Simulation summary

Calculations on tetragonal Ni2 Si2 Zr1 (I4/mmm, no. 139) (under uniaxial strain of +1.5% in the [001] direction) with DFT (PBEsol) yield a density of states within about 0.2 eV of the Fermi level of 0.635 states/eV per atom, a Drude plasma energy (mean over directions) of 5.125 eV, a Drude plasma energy (in the basal plane) of 4.476 eV, a Drude plasma energy (along c) of 6.223 eV, a resistivity times mean free path, ρλ (mean over directions) of 9.704 10⁻¹⁶ Ω m² and a resistivity times mean free path, ρλ (in the basal plane) of 11.63 10⁻¹⁶ Ω m².

With DFT-LDA, we obtain for cubic As1 In4 P3 (Pm3̄m, no. 221) (under uniaxial strain of -1% in the [110] direction) a density of states within about 0.2 eV of the Fermi level of 0.582 states/eV per atom.

With TM, we obtain for In4NAs3 (P3m1) (at 1.5 GPa) a density of states within about 0.2 eV of the Fermi level of 0.092 states/eV per atom.

Calculations on orthorhombic Al1 Ca3 In2 (Cmmm, no. 65) (lattice parameters set to Ca₃In₂Sn values) with DFT-LDA yield a density of states within about 0.2 eV of the Fermi level of 0.484 states/eV per atom.

With DFT (PBEsol), we obtain for PdCoO₂ delafossite (biaxially strained by -1.2% in the (0001) plane) a density of states within about 0.2 eV of the Fermi level of 0.161 states/eV per atom, a mean Fermi velocity of 5.293 10⁵ m/s, an energy relative to the unstrained cell of 3.603 meV/atom and a mean in-plane stress, positive in tension of -4.928 GPa.

Calculations on VPd2Pt (P4/mmm) (-2.4% biaxial strain in the (100) plane, other dimensions held) with DFT (PBEsol) yield a density of states within about 0.2 eV of the Fermi level of 1.013 states/eV per atom, a mean Fermi velocity of 2.476 10⁵ m/s, a spin polarisation near the Fermi level of 84.20 %, a largest spin moment on one atom of 1.267 μB, an energy relative to the unstrained cell of 28.52 meV/atom and a mean in-plane stress, positive in tension of -14.30 GPa.

Calculations on cubic Ge1 Mg3 N1 (Pm3̄m, no. 221) with HSE06 hybrid DFT yield a density of states within about 0.2 eV of the Fermi level of 0.341 states/eV per atom.

Calculations on cubic Co1 Ni1 (Pm3̄m, no. 221) with HISS yield a density of states within about 0.2 eV of the Fermi level of 0.607 states/eV per atom, a spin polarisation near the Fermi level of -66.65 % and a largest spin moment on one atom of 2.130 μB. Experimentally, Co1 Ni1 (Fm-3m) has an ordered moment of 1.8 μB (for Co, neutron diffraction).

Calculations on rhombohedral Se2 Ta1 (R3̄m, no. 166) (biaxially strained by +1% in the (0001) plane) with HSE06+D3(BJ) yield a density of states within about 0.2 eV of the Fermi level of 0.429 states/eV per atom, a mean Fermi velocity of 6.288 10⁵ m/s, an energy relative to the unstrained cell of 2.109 meV/atom and a mean in-plane stress, positive in tension of 1.696 GPa.

Calculations on orthorhombic Nb1 Si6 Ta2 (C222, no. 21) with DFT (PBEsol) yield a density of states within about 0.2 eV of the Fermi level of 0.347 states/eV per atom, a shear modulus (Hill average) of 149.6 GPa, a Young's modulus (Hill average) of 357.1 GPa, a Poisson's ratio (Hill average) of 0.194, a longitudinal speed of sound in a polycrystal of 7.003 km/s and a transverse speed of sound in a polycrystal of 4.317 km/s.

Calculations on Ta2SiGe (Cmmm) with HSE06 hybrid DFT yield a density of states within about 0.2 eV of the Fermi level of 0.322 states/eV per atom and a mean Fermi velocity of 9.369 10⁵ m/s.

Calculations on tetragonal Ge1 In1 Zn5 (P4/mmm, no. 123) with WC yield a density of states within about 0.2 eV of the Fermi level of 0.313 states/eV per atom.

With DFT-LDA, we obtain for cubic Nb3 W5 (Im3̄m, no. 229) a density of states within about 0.2 eV of the Fermi level of 0.430 states/eV per atom.

With mBEEF, we obtain for Ca2La2Ir (P4/mmm) a density of states within about 0.2 eV of the Fermi level of 0.820 states/eV per atom.

With DFT (PBEsol), we obtain for rhombohedral Al1 Ca1 La1 Pt1 (R3m, no. 160) a density of states within about 0.2 eV of the Fermi level of 1.104 states/eV per atom, a shear modulus (Hill average) of 7.49 GPa, a Young's modulus (Hill average) of 20.49 GPa, an elastic constant C11 of 68.65 GPa, an elastic constant C12 of 47.10 GPa and an elastic constant C13 of 18.19 GPa.

Calculations on tetragonal Ni2 Ru1 W1 (I4̄m2, no. 119) with DFT-LDA yield a density of states within about 0.2 eV of the Fermi level of 0.865 states/eV per atom and a mean Fermi velocity of 2.870 10⁵ m/s.

With r2SCAN meta-GGA, we obtain for tetragonal Co1 Ga1 Ni1 Zn1 (I4̄m2, no. 119) a density of states within about 0.2 eV of the Fermi level of 0.612 states/eV per atom and a mean Fermi velocity of 3.413 10⁵ m/s.

Calculations on tetragonal Ba1 Sc1 Zn1 (P4/mmm, no. 123) with r²SCAN+SOC yield a density of states within about 0.2 eV of the Fermi level of 1.343 states/eV per atom.

Calculations on FeB-type TiSi (Pnma) (+0.5% biaxial strain in the (001) plane) with r²SCAN+D3(BJ) yield a density of states within about 0.2 eV of the Fermi level of 0.267 states/eV per atom, an energy relative to the unstrained cell of 0.746 meV/atom and a mean in-plane stress, positive in tension of 1.706 GPa.

With HSEsol, we obtain for orthorhombic Cu1 La4 Ru1 (Cmmm, no. 65) a density of states within about 0.2 eV of the Fermi level of 1.109 states/eV per atom.

Calculations on Mg2Y (Fd-3m) with DFT-LDA yield a density of states within about 0.2 eV of the Fermi level of 1.183 states/eV per atom.

Calculations on zeta′-Au₅Sn (under uniaxial strain of +1.5% in the [0001] direction) with DFT-LDA yield a density of states within about 0.2 eV of the Fermi level of 0.257 states/eV per atom.

With DFT (PBEsol), we obtain for monoclinic As1 Bi2 P1 Y4 (P2/m, no. 10) (lattice parameters set to Sc₄PAsBi₂ values) a density of states within about 0.2 eV of the Fermi level of 0.245 states/eV per atom.

With TPSS, we obtain for cubic La3 Mg1 N1 (Pm3̄m, no. 221) a density of states within about 0.2 eV of the Fermi level of 0.904 states/eV per atom.